Formula & Space group & Case & Functional & Remark & Result & experiment \\
\hline
bromellite (BeO) & - & O-site P & HSE06 & the host's gap may be too narrow; not checked against measurements & transition level above valence band (+2/+1) 2.85 eV; transition level below conduction band (+2/+1) 6.71 eV; transition level above valence band (+1/0) 3.16 eV; transition level below conduction band (+1/0) 6.41 eV; transition level above valence band (0/-1) 4.34 eV; transition level below conduction band (0/-1) 5.23 eV & - \\
isolated Mo atom dissolved in a-SiO₂ (OH:Si = 1:6) & - & energetically preferred site of each cell, arithmetic mean over cells & PBEsol on r2SCAN geometries & not checked against measurements; the glass is a bond-switching model & transition level above valence band (+1/0) 2.74 eV & - \\
β-Si₃N₄ & P6₃/m & complex of a H interstitial and Si-site B, most stable geometry for each charge state & r2SCAN & the pair may not be bound; not checked against measurements & transition level above valence band (0/-2) 3.40 eV; pressure coefficient of the transition level's height above the valence band (0/-2) 4 meV/GPa; pressure coefficient of the transition level's depth below the conduction band (0/-2) 11 meV/GPa & - \\
substitutional tungsten on the selenium sublattice of an unsupported 2H-WSe₂ monolayer at 4% tensile biaxial strain & - & - & r2SCAN+rVV10 + SOC & such values missed their lab check & transition level above valence band (0/-1) 1.05 eV; transition level below conduction band (0/-1) -0.09 eV; transition level relative to the vacuum level (0/-1) -4.21 eV & - \\
zinc-blende GeSi & F-43m & Ba on Si's site & DD-RSH-CAM & not converged with the cell's size; a charge may not be stable & transition level above valence band (0/-1) 0.65 eV; transition level below conduction band (0/-1) 0.36 eV & - \\
GaN & - & complex of a vacancy on the N sublattice and Ga-site Sn, total spin moment of 1 μB in the +1 charge state and 0 μB in the 0 charge state & r2SCAN & this method missed its lab check & transition level above valence band (+1/0) 2.01 eV; transition level below conduction band (+1/0) 0.35 eV & - \\
4H-SiC & P6₃mc & Si-site Li, Wyckoff 2a site, 4-fold coordinated by C, mean neighbour distance 1.88 Å & HSE06 & a charge may not be stable; the host's gap may be too narrow & transition level above valence band (-2/-3) 2.04 eV; transition level below conduction band (-2/-3) 1.10 eV & - \\
monoclinic HfO2 & P21/c & interstitial Mo, net spin 0 μB at charge +6 and 1 μB at charge +5 & HSE06 & an unsure charge correction; the host itself traps this carrier about as well & transition level above valence band (+6/+5) 0.31 eV; transition level below conduction band (+6/+5) 5.41 eV & - \\
vanadium on Mo's site beside an adatom of H in free-standing monolayer 2H-MoTe2 & - & - & r2SCAN+rVV10 & the same atoms are lower as another defect; such values missed their lab check & transition level above valence band (+1/0) -0.18 eV; transition level below conduction band (+1/0) 1.35 eV; transition level relative to the vacuum level (+1/0) -5.25 eV; transition level above valence band (0/-1) 1.28 eV; transition level below conduction band (0/-1) -0.10 eV; transition level relative to the vacuum level (0/-1) -3.80 eV & - \\
zinc-blende InAs & F-43m & Pb on In's site & DD-RSH-CAM + a hydrogenic model with r2SCAN's band mass & spin-orbit coupling matters here, and is left out; this method missed its lab check & transition level above valence band (+1/0) 0.53 eV; transition level below conduction band (+1/0) 0.00 eV & - \\
zinc-blende BN & - & B-site La & DD-RSH-CAM & not converged with the cell's size; less sure for a partly filled d or f shell & transition level above valence band (+2/+1) 0.51 eV; transition level below conduction band (+2/+1) 6.03 eV; transition level above valence band (+1/0) 1.17 eV; transition level below conduction band (+1/0) 5.38 eV & - \\
InGaZnO₄ & P2/m & complex of a H interstitial and a vacancy on the Zn sublattice, cation-ordered structure, total magnetic moment 1 μB for q = 0 and 0 μB for q = -1 & HSE06 & one charge is never the lowest (negative U) & transition level above valence band (0/-1) 0.76 eV; transition level below conduction band (0/-1) 2.26 eV & - \\
YAG (Y₃Al₅O₁₂) & - & Y-site B & DD-RSH-CAM & the carriers may be the host's own; a charge may not be stable; the host's gap may be too wide & transition level above valence band (0/-2) 7.29 eV; transition level below conduction band (0/-2) 0.80 eV & - \\
anatase TiO₂ & - & Ti-site Ru & r2SCAN with HSE06 band edges & less sure for a partly filled d or f shell; the host's gap is unsure & transition level above valence band (+4/+3) 0.67 eV; transition level below conduction band (+4/+3) 2.96 eV; transition level above valence band (+1/0) 2.44 eV; transition level below conduction band (+1/0) 1.19 eV; transition level above valence band (0/-1) 3.00 eV; transition level below conduction band (0/-1) 0.63 eV & - \\
Ti adsorbed on free-standing single-layer 2H-MoS₂ & - & - & HSE06 & such values missed their lab check & transition level above valence band (+2/+1) 0.52 eV; transition level below conduction band (+2/+1) 1.71 eV; transition level relative to the vacuum level (+2/+1) -5.86 eV; transition level above valence band (+1/0) 1.04 eV; transition level below conduction band (+1/0) 1.19 eV; transition level relative to the vacuum level (+1/0) -5.34 eV & - \\
an extra Al atom in borosilicate glass with four B to 15 Si & - & mean over cells' lowest sites & r2SCAN & not checked against measurements; the glass is a bond-switching model & transition level above valence band (+3/+1) 1.48 eV; transition level above valence band (+1/0) 3.87 eV & - \\
interstitially incorporated Ir in amorphous Si₃N₄ & - & energetically preferred site of each cell, arithmetic mean over cells & r2SCAN & not checked against measurements; a learned potential made the glass; the guest binds to a flaw of the glass in some cells & transition level above valence band (+2/+1) 0.17 eV; transition level above valence band (+1/-1) 1.17 eV & - \\
paratellurite (TeO₂) & - & Te-site P & r2SCAN with HSE06 band edges & a charge may not be stable; the host's gap may be too narrow; the carriers probably lie mostly on the host's atoms; this method missed its lab check & transition level above valence band (+1/0) 2.29 eV; transition level below conduction band (+1/0) 1.88 eV; transition level above valence band (0/-1) 2.46 eV; transition level below conduction band (0/-1) 1.70 eV & - \\
adatom of O on free-standing puckered monolayer GeSe & - & - & rev-vdW-DF2 & the same atoms are lower as another defect; an unsure charge correction; such values missed their lab check & transition level above valence band (0/-2) 0.83 eV; transition level below conduction band (0/-2) 0.36 eV; transition level relative to the vacuum level (0/-2) -3.88 eV & - \\
monoclinic ZrO2 & P21/c & W on Zr's site, in its lowest form at each charge & HSE06 & not checked against measurements & transition level above valence band (+1/0) 3.54 eV; pressure coefficient of the transition level's height above the valence band (+1/0) 8 meV/GPa; pressure coefficient of the transition level's depth below the conduction band (+1/0) -12 meV/GPa & - \\
Ge & - & Mo interstitial & DD-RSH-CAM & an unsure finite-size correction; a lower state may be missing; spin-orbit coupling matters here, and is left out; less sure for a partly filled d or f shell; this method missed its lab check & transition level above valence band (+1/0) 0.32 eV; transition level below conduction band (+1/0) 0.40 eV & - \\
argutite (GeO₂) & - & complex of a H interstitial and Ge-site As, most stable geometry for each charge state & HSE06 & the pair may not be bound; not checked against measurements & transition level above valence band (+2/0) 3.06 eV; pressure coefficient of the transition level's height above the valence band (+2/0) 30 meV/GPa; pressure coefficient of the transition level's depth below the conduction band (+2/0) 23 meV/GPa & - \\
cuprite Cu₂O & - & Cu-site Si & HSE06 & spin-orbit coupling matters here, and is left out; a charge may not be stable & transition level above valence band (+2/+1) 0.02 eV; transition level below conduction band (+2/+1) 2.01 eV & - \\
free-standing single layer of 1T-PtSe₂ with one adsorbed sodium atom & - & - & HSE06 & depends on the cell's size; such values missed their lab check & transition level above valence band (+1/0) 1.42 eV; transition level below conduction band (+1/0) 0.56 eV; transition level relative to the vacuum level (+1/0) -4.71 eV; transition level above valence band (0/-1) 2.15 eV; transition level below conduction band (0/-1) -0.17 eV; transition level relative to the vacuum level (0/-1) -3.98 eV & - \\
α-Al₂O₃ & - & Ru interstitial, net spin moment: 1 μB for charge +3, 0 μB for charge +2, metastable defect configuration for charge +2 & HISS & this method missed its lab check & transition level above valence band (+3/+2) 2.92 eV; transition level below conduction band (+3/+2) 6.53 eV & - \\
wurtzite CdS & - & Na interstitial & HSE06 + a hydrogenic model with r2SCAN's band mass & a lower state may be missing; this method missed its lab check & transition level above valence band (+1/0) 2.20 eV; transition level below conduction band (+1/0) 0.03 eV & CdS (P63mc): defect level below the conduction band 31.5 meV, or 0.0315 eV (for Na, interstitial donor) \\
Si & - & Br substitutional & DD-RSH-CAM & - & transition level above valence band (+1/0) 0.90 eV; transition level below conduction band (+1/0) 0.19 eV & - \\
monolayer 1T-SnSe₂ (free-standing) containing O₂_Se & - & - & dielectric-dependent range-separated hybrid r2SCAN & the same atoms are lower as another defect; such values missed their lab check & transition level above valence band (+2/0) 0.60 eV; transition level below conduction band (+2/0) 1.76 eV; transition level relative to the vacuum level (+2/0) -6.44 eV & - \\
bixbyite In₂O₃ & - & In-site vanadium, 6-coordinate In site, mean In–O bond length 2.19 Å, spin-only moments 0 μB (charge +2) and 1 μB (charge +1) & r2SCAN & this method missed its lab check & transition level above valence band (+2/+1) 1.26 eV; transition level below conduction band (+2/+1) 0.41 eV & - \\
interstitially incorporated Co in amorphous Si₂N₂O & - & energetically preferred site of each cell, arithmetic mean over cells & r2SCAN & not checked against measurements; a learned potential made the glass; the guest binds to a flaw of the glass in some cells & transition level above valence band (+2/+1) 0.48 eV; transition level above valence band (+1/0) 1.49 eV; transition level above valence band (0/-1) 2.57 eV & - \\
ordered Ge₀.₂₅Si₀.₇₅ & P4̄m2 & Ge-site Bi, ordered phase of the alloy & HSE06 & spin-orbit coupling matters here, and is left out; a less sure level; may be too deep; this method missed its lab check & transition level above valence band (+1/0) 0.78 eV; transition level below conduction band (+1/0) 0.14 eV & - \\
GaSb & - & C interstitial & HSE06 & an unsure finite-size correction; a lower state may be missing; spin-orbit coupling matters here, and is left out; this method missed its lab check & transition level above valence band (+1/0) 0.13 eV; transition level below conduction band (+1/0) 0.74 eV & - \\